Computed values

According to SG4, P-site As in PdWP2 (P6_3/mmc, hexagonal) (1 in every 16 substituted) has a ΔE_sub of 0.64 eV. According to r2SCAN+SOC, Al-site Sn (site 1 of 2) in Ga3Al4P7 (Imm2, orthorhombic) (1 in every 8 substituted) has a ΔE_sub of 2.46 eV. At the DFT-LDA level, Bi-site Pb in NaBi2 (Fd-3m, cubic) (1 in every 16 substituted) (remark: doubtful) shows a ΔE_sub of 0.25 eV. According to r2SCAN meta-GGA, Mn substituting for Mo (site 1 of 2) in Nb4WMo3 (P4/mmm) (1 in 12) has a ΔE_sub of 0.61 eV. According to optPBE-vdW, Fe-site Mn (next to 4 B, 5 Co, 3 Fe and 3 Ni) in Fe3Co4NiB4 (Cm, monoclinic) (1 in every 9 substituted) (remark: doubtful: it includes the strain energy of another functional's geometry) has a ΔE_sub of -0.15 eV. According to r2SCAN+D4, S-site I (next to 2 Ac, 1 La and 3 Rb) in Rb2AcLaS4 (P2/m, monoclinic) (1 in every 16 substituted) has a ΔE_sub of 1.86 eV. At the optPBE-vdW level, Mg substituting for Ag in Au5Ag (P4/mmm) (1 in 4) shows a ΔE_sub of -1.29 eV. At the r2SCAN+rVV10 level, O-site N (site 2 of 2) in ReO2F3 (P2_1/c, monoclinic) (1 in every 16 substituted) shows a ΔE_sub of 4.53 eV. According to GGA-PBEsol, Ni-site Ag (5-fold site) in Sr2CuNi3Sb4 (C222, orthorhombic) (1 in every 9 substituted) has a ΔE_sub of 0.57 eV. According to MACE-MPA-0 (machine-learned potential), Pd-site Be in L12 FePd3 (1 in every 24 substituted) has a ΔE_sub of -0.27 eV. According to r2SCAN meta-GGA, K-site Ba in ordered K0.5Na0.5RuO3 (C2/c, monoclinic) (1 in every 4 substituted) (remark: not the ground state) has a ΔE_sub of -2.26 eV. According to optB88-vdW, As-site Pb (5-fold site) in LaIrPdAs2 (P4/nmm, tetragonal) (1 in every 16 substituted) (remark: doubtful: it includes the strain energy of another functional's geometry) has a ΔE_sub of 1.34 eV. At the PET-OMat-S (machine-learned potential) level, Ca-site Hf in SrCaAg3 (Cmcm, orthorhombic) (1 in every 6 substituted) shows a ΔE_sub of 1.61 eV. At the GGA-PBEsol level, Cu-site Al in 3R β-CuCNS (1 in every 8 substituted) shows a ΔE_sub of 1.59 eV. At the r2SCAN meta-GGA level, Se-site P in MgAl2Se4 (P-42m, tetragonal) (1 in every 16 substituted) shows a ΔE_sub of 2.04 eV. According to vdW-DF3-opt2, Pb substituting for Ga (next to 3 Cu and 3 Ni) in Zr2Ni3CuGa2 (P3m1) (1 in 8) (remark: doubtful: it includes the strain energy of another functional's geometry) has a ΔE_sub of 1.44 eV.